First-principles data

Within mBJ, rhombohedral SnIn₂SrO₆ (R3, #146) is found to have an electron effective mass of 0.34 m₀.